First-principles data

Formula	Space group	Theory	Remark	E_f [eV atom⁻¹]
LiVF4	I41md	PBEsol	-	-2.9
tetragonal Sn5ZnO6	No. 99	LDA	-	-1.3
rhombohedral AgCu3Co2Sb2	No. 160	MACE-MPA-0 (machine-learned potential)	-	0.2
rhombohedral LaScO3	No. 161	MACE-MPA-0 (machine-learned potential)	-	-3.7
ReVS3Te	P3m1	SevenNet-l3i5 (machine-learned potential)	doubtful: it includes the strain energy of another functional's geometry	-0.4
Ni2OSBr2	Pmm2	LDA	-	-0.6
trigonal Ga3N2P	No. 156	r2SCAN	-	-0.4
orthorhombic Mo3CB2	No. 38	PET-OMAD-S (machine-learned potential)	-	-0.1
orthorhombic CsRbPdBr5Cl	No. 44	SevenNet-0 (machine-learned potential)	-	-1.1
rhombohedral DyScTe2	No. 166	PBEsol	-	-1.4
Au2MgInSn	P-6m2	MACE-MPA-0 (machine-learned potential)	-	-0.3
tetragonal AuAl3	No. 139	MACE-MPA-0 (machine-learned potential)	-	-0.1
Sr3Hg2	P4/mbm	r2SCAN	doubtful: it includes the strain energy of another functional's geometry	-0.5
tetragonal FeMn2CSn	No. 123	PBE	-	0.0
tetragonal ZrNbO4	No. 115	WC	doubtful: it includes the strain energy of another functional's geometry	-3.0
tetragonal LaLuGa2O6	No. 123	PBE	-	-2.5